Calculated properties

With PBEsol, we obtain for RbK3Na2As2 (space group P3m1) a lowest q = 0 optical phonon frequency ν_opt (minus sign if imaginary) of 49.62 cm⁻¹.
Calculations on V_Ag⁰ in cubic ZrNi4Ag (space group F-43m, #216) (24-atom cell, chemical potentials of the pure elements) with vdW-DF-C09 (remark: doubtful: it includes the strain energy of another functional's geometry) yield a defect formation energy of 2.35 eV.